First-principles data

formula  space group  system  method  remark  calculated band gap [eV]  experiment
trigonal Pt2Al3  P-3m1, No. 164  -  WC  -  0.00  -
hexagonal Hf6NiGe2  P-62m, No. 189  +1% uniaxial strain along [0001]  MS-PBEl  -  0.00  -
trigonal Zr2C (dizirconium carbide)  P-3m1, No. 164  -  OFR2  -  0.00  -
ZnAgGaSe2S  P1  -  r²SCAN  -  0.87  -
monoclinic PbSe (lead selenide)  P21/m, No. 11  at 1.5 GPa  HSE  -  0.69  PbSe (cubic, Fm-3m) at ambient pressure: band gap 0.27 eV (300 K)
cubic MgLuCu2  Fm-3m, No. 225  -  HISS  -  0.00  -
tetragonal BaMg2Sb2  I4/mmm, No. 139  -  HSEsol  -  0.78  -
orthorhombic NaYSeTe  I212121, No. 24  -  rev-vdW-DF2  -  1.92  -
rhombohedral SnZn4Se4Te  R3m, No. 160  -  r²SCAN  -  1.13  -
rhombohedral barium titanate  -  +3% biaxial strain in the (10-10) plane, other dimensions held  GGA-PBEsol  -  2.57  BaTiO3 (P4mm): band gap 3.3 eV (n-type)
tetragonal TiTa2Nb3  P4/mmm, No. 123  -  LDA (VWN)  -  0.00  -
rhombohedral SiAsH  R3m, No. 160  -  DFT-LDA  -  1.27  -
Ta2Mo3N5  P-6m2  -  DFT-LDA  -  0.00  -
rhombohedral NaZnSeH  R-3m, No. 166  -  HSE  -  3.30  -
Sc3AlN4  Pm-3m  -  vdW-DF-C09  -  0.34  -
trigonal V6CN2  P-31m, No. 162  -  HISS+SOC  -  0.00  -
rhombohedral SbInF6  R-3, No. 148  -  M06  -  5.11  -
rhombohedral YScAl2O6  R-3, No. 148  -  r2SCAN+rVV10  -  5.41  -
tetragonal CuHg2ScSe4  I-4, No. 82  on the lattice of CuHg2AlSe4  ωB97X  -  6.03  -
orthorhombic Rb2SnBrCl3I2  Fmm2, No. 42  -  HSE  -  2.29  -
trigonal HfPt3S8  P-3m1, No. 164  -  SCAN+rVV10  -  0.57  -
monoclinic Mg3HfZr2N6  C2/m, No. 12  -  r²SCAN  -  1.48  -
monoclinic InNbO4 (indium niobate)  P2/c, No. 13  at 4 GPa  HSE  -  4.97  -
NbRh3  Pm-3m  -1.5% biaxial strain in the (110) plane  r2SCAN-L  -  0.00  -
orthorhombic Eu4AgAs  Cmmm, No. 65  -  SOGGA  -  0.00  -
monoclinic AgAuICl  Cm, No. 8  -  DD-RSH-CAM  -  3.92  -
beta-arsenic telluride  -  -1.5% uniaxial strain along [0001]  rVV10  doubtful: the gap is so narrow that the bands may be crossed or inverted  0.02  unstrained As2Te3 (amorphous): optical gap 0.83 eV (298 K, from (αħω)^1/2 extrapolation)
orthorhombic ordered CdS0.25Te0.75  Pmn21, No. 31  -  HSE  -  1.59  -
tetragonal MnCd3Se4  P-42m, No. 111  on the lattice of MnHg3Se4  HISS  -  2.21  -
tetragonal Pt2Al  I4/mmm, No. 139  -  rSCAN  -  0.00  -
tetragonal SrCaAuSb  I-4m2, No. 119  -  GGA-PBEsol  -  0.37  -
rhombohedral CaGeTe2  R-3m, No. 166  at 3 GPa  HSE  -  2.06  -